Simulation summary

r2SCAN meta-GGA run on oxygen vacancy with incorporated hydrogen near the interface between amorphous Al2O3 and the amorphous In3GaZn2O8 beneath it, 0.6 Å into the a-In3GaZn2O8 from interface 2 (remark: one site in one model; a lower structure may be missing; the passivant doesn't stay bonded at the defect; not checked against measurements) finished: binding energy (positive if bound) relative to a free H atom (Fermi level at the VBM of amorphous In3GaZn2O8) = 4.11 eV, binding energy (positive if bound) relative to a free H atom (Fermi level at mid-gap of amorphous In3GaZn2O8) = 3.52 eV
HISS run on H-decorated N dangling bond at an Si–N–Si site close to the Si2N2O-on-Si(001) interface, 3.2 Å into the a-Si2N2O from interface 2 (remark: one site in one model; a lower structure may be missing; not checked against measurements) finished: binding energy (positive if bound) relative to a free H atom (charge 0 before and after) = 5.22 eV, binding energy (positive if bound) relative to a free H atom (Fermi level at the VBM of Si) = 5.22 eV, binding energy (positive if bound) relative to a free H atom (Fermi level at mid-gap of Si) = 4.67 eV, binding energy (positive if bound) relative to a free H atom (Fermi level at the CBM of Si) = 3.97 eV
r2SCAN meta-GGA run on missing O atom with H added, near the boundary of amorphous SiO2 on amorphous InGaZnO4 (model 2), 1.7 Å into the a-SiO2 from interface 1 (remark: one site in one model; a nearby site is lower; a lower state of another sort isn't counted; includes a wider rearrangement of the stack; the passivant doesn't stay bonded at the defect; not checked against measurements) finished: binding energy (positive if bound) relative to a free H atom (charge +1 before and after) = 3.38 eV
r2SCAN meta-GGA run on an O vacancy with added H near the interface of amorphous Al2O3 on amorphous InGaZnO4, 1.2 Å into the amorphous Al2O3 from interface 1 (remark: one site in one model; includes a wider rearrangement of the stack; a lower structure may be missing; the passivant doesn't stay bonded at the defect; not checked against measurements) finished: binding energy (positive if bound) relative to a free H atom (charge +2 before and after) = 1.45 eV, binding energy (positive if bound) relative to a free H atom (Fermi level at the VBM of amorphous InGaZnO4) = 4.61 eV, binding energy (positive if bound) relative to a free H atom (Fermi level at mid-gap of amorphous InGaZnO4) = 3.85 eV, binding energy (positive if bound) relative to a free H atom (Fermi level at the CBM of amorphous InGaZnO4) = 3.10 eV
HISS run on an O vacancy with added H near the interface of amorphous HfO2 on amorphous In3GaZn2O8, 0.0 Å into the amorphous HfO2 from interface 2 (remark: one site in one model; includes a wider rearrangement of the stack; a lower structure may be missing; the passivant doesn't stay bonded at the defect; not checked against measurements) finished: binding energy (positive if bound) relative to a free H atom (Fermi level at the VBM of amorphous In3GaZn2O8) = 5.89 eV, binding energy (positive if bound) relative to a free H atom (Fermi level at mid-gap of amorphous In3GaZn2O8) = 4.30 eV, binding energy (positive if bound) relative to a free H atom (Fermi level at the CBM of amorphous In3GaZn2O8) = 2.70 eV
HSE06 hybrid DFT run on indium vacancy with incorporated hydrogen near the interface between amorphous HfO2 and the amorphous In2O3 beneath it, 3.0 Å into the a-In2O3 from interface 1 (remark: one site in one model; includes a wider rearrangement of the stack; a broken-symmetry spin state; its depth differs with its charge; not checked against measurements) finished: binding energy (positive if bound) relative to a free H atom (charge +3 before and after) = 4.59 eV, binding energy (positive if bound) relative to a free H atom (charge +2 before and after) = 4.66 eV
HSE06 hybrid DFT run on complex of a Ga vacancy and added H near the a-Al2O3/a-InGa3Zn2O8 heterointerface, 2.2 Å into the a-InGa3Zn2O8 from interface 1 (remark: one site in one model; the defect moves or rebonds away from this site; not checked against measurements) finished: binding energy (positive if bound) relative to a free H atom (charge -2 before and after) = 4.87 eV, binding energy (positive if bound) relative to a free H atom (Fermi level at the CBM of amorphous InGa3Zn2O8) = 3.49 eV
HISS run on H-decorated N dangling bond at an Si–N–Si site close to the Si3N4-on-Si(001) interface, 3.4 Å into the a-Si3N4 from interface 1 (remark: one site in one model; a lower structure may be missing; not checked against measurements) finished: binding energy (positive if bound) relative to a free H atom (charge 0 before and after) = 4.57 eV, binding energy (positive if bound) relative to a free H atom (Fermi level at the VBM of Si) = 4.53 eV, binding energy (positive if bound) relative to a free H atom (Fermi level at mid-gap of Si) = 3.83 eV, binding energy (positive if bound) relative to a free H atom (Fermi level at the CBM of Si) = 3.12 eV
r2SCAN meta-GGA run on Cu-for-In substitution with H introduced near the bixbyite In2O3(001)/amorphous Al2O3 heterointerface, at a depth of 3.7 Å from interface 1 in bixbyite In2O3 (remark: one site in one model; not checked against measurements) finished: binding energy (positive if bound) relative to a free H atom (charge 0 before and after) = 4.01 eV, binding energy (positive if bound) relative to a free H atom (charge -1 before and after) = 2.73 eV, binding energy (positive if bound) relative to a free H atom (Fermi level at the VBM of bixbyite In2O3) = 4.80 eV, binding energy (positive if bound) relative to a free H atom (Fermi level at mid-gap of bixbyite In2O3) = 4.01 eV, binding energy (positive if bound) relative to a free H atom (Fermi level at the CBM of bixbyite In2O3) = 3.69 eV
HISS run on regular silicon-silicon bond with extra hydrogen close to the interface between SiO2 and Si(001) (model 3), in the silicon, 1.6 Å away from interface 1 (remark: one site in one model; the passivant doesn't stay bonded at the defect; the defect moves or rebonds away from this site; not checked against measurements) finished: binding energy (positive if bound) relative to a free H atom (charge 0 before and after) = 1.87 eV, binding energy (positive if bound) relative to a free H atom (Fermi level at mid-gap of Si) = 1.87 eV, binding energy (positive if bound) relative to a free H atom (Fermi level at the CBM of Si) = 1.92 eV
HSE06 hybrid DFT run on Si dangling bond (backed by two Si and one O) with added H near the interface of La-doped HfO2/SiO2 on Si(001), 0.5 Å deep in Si, interface 1, top SiO2/Si(001) interface (remark: one site in one model; a lower structure may be missing; this method missed its lab check) finished: binding energy (positive if bound) relative to a free H atom (charge 0 before and after) = 3.64 eV, binding energy (positive if bound) relative to a free H atom (Fermi level at the VBM of Si) = 3.42 eV, binding energy (positive if bound) relative to a free H atom (Fermi level at mid-gap of Si) = 3.64 eV, binding energy (positive if bound) relative to a free H atom (Fermi level at the CBM of Si) = 3.63 eV
HSE06 hybrid DFT run on N on O's site with added H near the interface of amorphous HfO2 on amorphous InGaZn4O7, 6.7 Å into the amorphous InGaZn4O7 from interface 1 (remark: one site in one model; includes a wider rearrangement of the stack; the passivant doesn't stay bonded at the defect; not checked against measurements) finished: binding energy (positive if bound) relative to a free H atom (charge +1 before and after) = 3.37 eV